DFT results

Formula; Case; Theory; Remark; Result
the gas-phase dissociation TaH4 → TaH3 + H; -; ωB97M-V//ωB97X-D3(BJ); not checked against measurements; bond dissociation energy at 0 K 3.05 eV
Ruddlesden–Popper (RP) compound Ba₂SnO₄; stress-free, space group I4/mmm; r²SCAN+rVV10; not checked against measurements; "share of O in the valence band edge 0.93; share of Ba in the valence band edge 0.06; share of O in the conduction band edge 0.49; share of Sn in the conduction band edge 0.44; share of Ba in the conduction band edge 0.07"
cyclo-CH₂CH₂CH₂CH₂CH₂CH₂CH₂CH₂ adsorbed on Ir(111); -; r²SCAN+rVV10//rev-vdW-DF2; the same calculation in rev-vdW-DF2 missed its lab check; "adsorption energy (negative if bound) -1.07 eV; formation energy (against CH4(g) and H2(g)) 5.12 eV"
solid Ti(C11H21Si2)(C5H4SiMe3)Cl2 (C11H21Si2 has SMILES C[Si](C)(C)c1cc[c-]([Si](C)(C)C)c1, C5H4SiMe3 has SMILES C[Si](C)(C)c1cc[cH-]c1); molecular crystal, space group P21/c, 4 formula units per primitive cell; r²SCAN+rVV10//rev-vdW-DF2; the same calculation in rev-vdW-DF2 missed its lab check on differences between like compounds; "static sublimation energy (no vibrations) 153.5 kJ/mol; sublimation enthalpy at 298 K (estimated as the static energy minus 2RT) 148.6 kJ/mol"
gas-phase reaction Mg(NiPr2)2 → MgH(NiPr2) + iPrN=CMe2; -; CCSD(T)//PBE0-D3(BJ); "not checked against measurements; the saddle lies below the separated products"; activation enthalpy at 298 K (one step) 120.9 kJ/mol
amorphous InGaZnO4 of low density (4.75 g/cm³); "Zn atom (neighbours O at 1.92, 1.96 and 1.98 Å; H at 1.62 Å; nearest metal Zn at 2.74 Å; 1.62 Å from the defect) at interstitial H (charge -1; as H on metal; nearest metals Zn at 1.6 Å, Zn at 1.7 Å, Ga at 3.7 Å, In at 3.8 Å and Zn at 3.9 Å)"; LAK on r²SCAN geometries; "such values missed their lab check; a learned potential made the glass; usually not the lowest form at this charge; includes a lasting rearrangement of the glass"; "quadrupole coupling C_Q of ⁶⁷Zn -13.7 MHz; field-gradient asymmetry η 0.56"
gaseous PbS2⁺; doublet, cation of: lead disulfide; ωB97X-D3(BJ); -; "shortest Pb-S distance (center to ligand) 2.186 Å; longest Pb-S distance (center to ligand) 2.336 Å; S-Pb-S angle 180 degrees"
RuO(acac)(ad) → Ru(acac)(ad) + O(ad) on ruthenium (101̄1); acac: acetylacetonate; harmonic transition-state theory on optB88-vdW//rev-vdW-DF2; the same calculation in rev-vdW-DF2 missed its lab check on barriers; "log10 of the forward rate constant in s⁻¹ (200 °C) 9.4; log10 of the forward rate constant in s⁻¹ (300 °C) 10.1; log10 of the forward rate constant in s⁻¹ (400 °C) 10.5"
180° domain wall on (100) in polar orthorhombic (Pca21) Hf₀.₇₅Zr₀.₂₅O₂; with the tetragonal pattern reversed and the polar layers in register, cations ordered with one Zr in each 12-atom cell; HSE06 on r²SCAN+rVV10 geometries; not checked against measurements; "calculated band gap (of a single domain, on the supercell's k-mesh) 5.8 eV; calculated band gap (with the walls, on the supercell's k-mesh) 5.6 eV; valence band edge relative to a single domain's 0.17 eV; conduction band edge relative to a single domain's -0.01 eV"
aqueous cleavage of the Si-B bond of SiH2(OH)-BH3⁻ (a cluster model of boron-doped silicon) by OH⁻; 3 further explicit waters, etchant at 1 mol/L, direct path with no adduct; r²SCAN-D4/SMD//B3LYP-D4; "this method missed its lab check; continuum solvation is poor at so high a charge"; "Gibbs energy barrier at 25 °C (largest rise from the reactants or any minimum reached first) 135.9 kJ/mol; log10 of the Eyring rate per bond in s⁻¹ (25 °C, 1 mol/L of etchant) -11.0"
SiMe3Cl adsorbed on fluorinated monoclinic HfO2(001), with 7.6 bridging F per nm²; coverage 0.95 per nm², intact; HSE06-D3//r²SCAN+rVV10; "not checked against measurements; one of several forms of this termination; the surface is metastable, as it has a lower form; at best metastable, as a reacted form is lower in r2SCAN+rVV10"; adsorption energy (negative if bound) -0.91 eV
reaction in water with reactants SiF₃(OSiH₃) and H₂SO₄ and products SiF₃(OS(O)₂(OH)) and SiH₃(OH); undissociated molecules at 1 mol/L in pure water, no explicit solvent; LC-ωPBE-D3(BJ)/SMD//B3LYP-D4; checked against only a few measurements; Gibbs energy of reaction at 25 °C 52.9 kJ/mol